{"formula": "amorphous SiO₂ surface with 4.1 fluorine atoms per square nanometer", "case": "etch step (*O)3SiF + HF(g) → (*O)2SiF2 + *OH (HF breaking the Si-O back bond), at the Si that starts bonded to F at 1.56, O at 1.61, O at 1.62 and O at 1.64 Å, whose 1.64 Å bond breaks, 1.45 nm² cell", "xc": "HSE06-D3(BJ)//r²SCAN+rVV10", "remark": "r2SCAN+rVV10 missed its lab check on barriers; one patch of a glass that a learned potential made; one site of one small amorphous model; the surface is metastable, as it has a lower form", "activation energy from the adsorbed state [eV]": 1.29, "E(TS) − E(separated reactants) [eV]": 1.03, "backward activation energy E_a,b [eV]": 2.21, "ΔE‡_overall (maximum of E_j − E_i with state j after state i) [eV]": 1.29}